Computed values

* Ca3Tl3Se2SCl3 (Cm, no. 8): rev-vdW-DF2 (remark: doubtful: it includes the strain energy of another functional's geometry) energy of mixing from CaTlSeCl and CaTlSCl in the R3m structure -0.137 meV/atom